Computed values

- Ga$_{2}$AlK$_{3}$Sb$_{3}$H$_{3}$ [#8]: GGA-PBEsol bulk modulus 27 GPa
- ordered NbSe$_{1.5}$Te$_{0.5}$ [#187]: rVV10 bulk modulus 41 GPa
- HfNbO4 [I41md]: HSE06 bulk modulus 232 GPa
- Cu$_{8}$NiTi$_{3}$ [#164]: PET-OMat-S (machine-learned potential) bulk modulus 128 GPa